First-principles data

When MnFeCo5 in P2/m is calculated with DFT (PBEsol) (remark: doubtful), the average distance from Mn to its 12 nearest neighbors is 2.431 Å and the average distance from Fe to its 12 nearest neighbors is 2.431 Å.